Task: estimate the r2SCAN+rVV10 result for Ag (111)/Sr-terminated SrSnO₃ (010) (remark: this method failed a lab check: a work of adhesion's change between two substrates).
Answer: work of separation 0.70 J/m², work of adhesion (at most twice the metal's surface energy) 0.70 J/m² and contact angle 116 degrees

Task: estimate the r2SCAN+rVV10 result for Sb(0001) on Sc2O3(110) (bixbyite structure) (remark: this method failed a lab check: a work of adhesion's change between two substrates).
Answer: work of separation 0.48 J/m², work of adhesion (at most twice the metal's surface energy) 0.48 J/m² and contact angle 54 degrees

Q: What does r2SCAN+rVV10 give for P63/mmc Ti(0001) on Fm-3m RbCl(100) (remark: this method failed a lab check: work of separation)?
A: The work of separation is 0.51 J/m².

Q: What does r2SCAN+rVV10 give for Fm-3m Ir(110) on Cmce P(010) (remark: this method failed a lab check: work of separation)?
A: The work of separation is 3.80 J/m².